Calculated properties

- gaseous BCl3(OMe2), name: trichloro(dimethyl ether)boron: binary-encounter-Bethe (BEB) theory on G0W0 levels//ωB97X-D3(BJ) (remark: not checked against measurements) electron energy at the peak of the ionization cross section 72 eV
- free-standing Hf0.5Zr0.5O2 slab (parent phase: polar orthorhombic Pca21, orientation: (011), cation layers: 8), polarization along c, alternating Hf and Zr planes, 3 O replaced by NH per 37 Å² cell on each surface: r2SCAN+rVV10 (remark: not checked against measurements; the bare film is only metastable; it may have no barrier to the lower form; sensitive to the arrangement of H; only metastable) change in ionisation energy from the bare film (from the bulk band edge, mean of both faces) -0.94 eV
- reaction TiCl4* + SiI3* → TiCl3* + SiClI3* on Si/Ti-terminated C54-TiSi2(131) (axes a < b < c): harmonic transition-state theory on rev-vdW-DF2 (remark: this method missed its lab check on barriers; the saddle has no imaginary mode on a rigid slab; close to its periodic image, so may depend on the cell's size; a much lower path may exist; a reactant or product has no intact minimum; further bonds break past the saddle) log10 of the forward rate constant in s⁻¹ (200 °C, per site at unit coverages) -3.6, log10 of the forward rate constant in s⁻¹ (300 °C, per site at unit coverages) -0.7, log10 of the forward rate constant in s⁻¹ (400 °C, per site at unit coverages) 1.3
- Ca adatom on free-standing 1L 1H-MoTe2 with one top-face Te atom exchanged for O, relaxed adsorption geometry, approach from above: r2SCAN+rVV10 (remark: this method missed its lab check) height above the sheet's mid-plane 3.02 Å
- amorphous In-Ga-Zn oxide (In:Ga:Zn = 1:1:4), O atom (bonded to 1 Ga and 2 Zn at 1.83 to 1.93 Å), defect-free, quenched sample 6: HSE06 on r2SCAN geometries (remark: such values missed their lab check; a learned potential made the glass) quadrupole coupling C_Q of ¹⁷O 3.68 MHz
- 4H-SiC, pair made of P incorporated on the C sublattice and Si on the C site, 4H polytype, charge +1, Cs symmetry, local vibrational mode: the 2nd highest of 3, in a phonon gap: HSE06 at r2SCAN's lattice (remark: its lab check passed, but had no case like this) harmonic wavenumber 678 cm-1
- hexagonal La2O3 in P-3m1, Zn incorporated on the La sublattice, charge 0, spin 1/2, about Cs symmetry, nucleus: La with 7 O at 2.32 to 2.84 Å, 5.28 Å from the atom with the most spin, mean of 2 alike: HSE06 (remark: a lower, rearranged state exists) net spin on the atom (in its Voronoi cell) 0.000 electrons
- pristine bixbyite-type In2O3(111), Si atom (in ClH2Si; bonded to 2 H and Cl, and to O of the surface) of reacted SiH2Cl2 (split into ClH2Si (on O) and Cl (on In)), areal coverage of 0.56 per square nanometer: r2SCAN ΔSCF on r2SCAN+rVV10 geometries (remark: its lab check passed, but had no case like this; other products may be lower) core-level Si 2p3/2 binding energy (from the vacuum level of the adsorbate-free surface, calibrated to one measured line) 107.71 eV
- AlTa2C in P6_3/mmc, Mo_i diffusion: r2SCAN (remark: not checked against measurements) migration barrier (within the (001) plane) 1.18 eV, upper bound on the migration barrier (in all three dimensions) 8.72 eV, solution energy at the highest saddle (against bulk Mo) 3.90 eV
- inward diffusion of B at the Nb(110) surface, 1.6 B atoms/nm², from its most stable site on the surface to that up to 2.15 Å deep: rev-vdW-DF2 + harmonic transition-state theory (remark: not checked against measurements) log10 of the rate constant in s⁻¹ (200 °C) 6.1, log10 of the rate constant in s⁻¹ (300 °C) 7.3, log10 of the rate constant in s⁻¹ (400 °C) 8.1
- hydroxylated monoclinic HfO2(-111) surface (2.3 terminal OH/nm², 2.3 bridging OH/nm²), C atom (in C4H12NSi; bonded to 3 H and C; one of 2 alike) of the adsorbed product of the step O-H* + SiH2(NEt2)2 → O-SiH2(NEt2)* + HNEt2, areal coverage of 0.76 per square nanometer: HSE06 ΔSCF on r2SCAN+rVV10 geometries (remark: not checked against measurements; the product may have lower forms) core-level C 1s binding-energy shift (relative to C bonded to 3 H and C in gaseous SiH2(NEt2)2) -0.40 eV
- interstitial H near the interface of Al2O3 on Al0.25Ga0.75N(0001), 2.1 Å into the amorphous Al2O3 from interface 2, the N face, (000-1), of Al0.25Ga0.75N against Al2O3, bonded to 1 O at charge +1, bonded to 2 Al at charge -1, Fermi level at the VBM of Al0.25Ga0.75N, against H2 molecules: HISS (remark: one site in one model; not checked against measurements) formation energy (charge +1) -2.24 eV, formation energy (charge 0) 2.58 eV